We ran PBE on aluminum on the silicon site (Al$_\text{Si}$) (next to 2 Ge, 2 Ir and 4 Pt) in PtIrGeSi (space group No. 6) (25% Al) and found that its unit cell dimension a is 5.589 Å, its lattice constant b is 3.589 Å, its c-axis lattice parameter is 6.259 Å, its mean distance between the dopant and its 8 nearest neighbours is 2.660 Å and its relative change in volume per atom is 0.665 %.
We ran PBEsol on Au$_{3}$InO$_{2}$ (space group No. 166) and found that its unit cell dimension a is 6.248 Å, its c-axis lattice parameter is 10.05 Å, its mass density is 10.81 g/cc, its ⟨d$_{NN}$⟩ is 2.095 Å and its minimum distance between any two atoms is 2.030 Å.
We ran LDA on Si$_{2}$GeSn (space group No. 115) (under +2.4% of biaxial strain in the (001) plane) and found that its unit cell dimension a is 4.144 Å and its c-axis lattice parameter is 5.618 Å.
We ran PBE on antiperovskite Ca$_{3}$NBi and found that its unit cell dimension a is 4.916 Å, its mass density is 4.796 g/cc, its ⟨d$_{NN}$⟩ is 2.662 Å and its avg. distance from Bi to its 12 NNs is 3.476 Å. In the lab, it shows a = 4.888 Å (cubic Pm3m anti-perovskite, 305 K).
We ran PBEsol on TiMgO$_{3}$ (space group No. 12) and found that its unit cell dimension a is 11.16 Å, its lattice constant b is 2.938 Å and its c-axis lattice parameter is 6.556 Å.
We ran PBEsol on SnSiO4 (space group Cmmm) and found that its unit cell dimension a is 6.278 Å, its lattice constant b is 6.436 Å, its c-axis lattice parameter is 2.956 Å, its mass density is 5.860 g/cc, its ⟨d$_{NN}$⟩ is 1.844 Å and its avg. distance from Si to its 6 NNs is 1.836 Å.
We ran PBE on K substituting for Na in NaMo3Se3 (space group P63/m) (1 in 4) and found that its unit cell dimension a is 8.972 Å, its c-axis lattice parameter is 4.513 Å, its mean distance between the dopant and its 12 nearest neighbours is 3.518 Å and its relative change in volume per atom is 2.979 %.
When SrHfTe6 (space group Amm2) is calculated with PBE+D3(BJ), the unit cell dimension a is 4.316 Å, the lattice constant b is 4.256 Å, the c-axis lattice parameter is 25.22 Å, the mass density is 7.395 g/cc, the ⟨d$_{NN}$⟩ is 3.056 Å and the mean layer spacing is 12.61 Å.
When copper on the nickel site (Cu$_\text{Ni}$) (next to 4 Fe, 4 Ni and 4 Pt) in Ni$_{3}$Pt$_{3}$Fe$_{2}$ (space group No. 99) (8.33% Cu) is calculated with PBE, the unit cell dimension a is 3.805 Å, the c-axis lattice parameter is 7.293 Å, the mean distance between the dopant and its 12 nearest neighbours is 2.635 Å and the relative change in volume per atom is 0.300 %.
When antimony on the selenium site (Sb$_\text{Se}$) (site 1 of 4) in Mo$_{3}$NbS$_{4}$Se$_{4}$ (space group No. 6) (12.5% Sb) is calculated with r²SCAN+D3(BJ), the unit cell dimension a is 5.675 Å, the lattice constant b is 3.231 Å, the c-axis lattice parameter is 12.97 Å, the mean distance between the dopant and its 3 nearest neighbours is 2.858 Å and the relative change in volume per atom is 1.427 %.
When a two-dimensional (2D) nanosheet of Bi$_{2}$Te$_{3}$ is calculated with PBE, the unit cell dimension a is 4.428 Å, the lattice constant b is 7.669 Å, the ⟨d$_{NN}$⟩ is 3.120 Å, the vertical distance between the top and bottom atoms is 7.572 Å and the avg. distance from Te to its 3 NNs is 3.149 Å.
We ran PBEsol on MoB (space group No. 141) and found that its unit cell dimension a is 3.101 Å, its c-axis lattice parameter is 16.87 Å, its mass density is 8.742 g/cc, its ⟨d$_{NN}$⟩ is 2.082 Å and its minimum distance between any two atoms is 1.862 Å. Measurements on it find a = 3.12, c = 17 Å (Bg) and a density of 8.65 g/cm³ (α).
We ran PBEsol on ZrVC2 (space group R-3m) and found that its unit cell dimension a is 3.113 Å, its c-axis lattice parameter is 15.21 Å, its mass density is 6.488 g/cc, its ⟨d$_{NN}$⟩ is 2.162 Å and its minimum distance between any two atoms is 2.122 Å.
We ran r²SCAN on marcasite FeTe$_{2}$ and found that its unit cell dimension a is 5.242 Å, its lattice constant b is 6.242 Å and its c-axis lattice parameter is 3.877 Å. As measured, it has a = 5.26 Å (ε, oP6, on the paper's own axes).
We ran PBEsol on gallium on the aluminum site (Ga$_\text{Al}$) in CuAl$_{2}$ (space group No. 164) (under +2% of biaxial strain in the (0001) plane ({111} on the underlying cubic axes), 1 in 18) and found that its unit cell dimension a is 2.889 Å, its c-axis lattice parameter is 6.085 Å, its mean distance between the dopant and its 12 nearest neighbours is 2.783 Å and its relative change in volume per atom is -0.078 %.
When SnSi$_{5}$ (space group No. 119) is calculated with PBEsol, the unit cell dimension a is 3.968 Å, the c-axis lattice parameter is 16.89 Å, the mass density is 3.235 g/cc, the ⟨d$_{NN}$⟩ is 2.405 Å and the minimum interatomic distance excluding H atoms is 2.376 Å.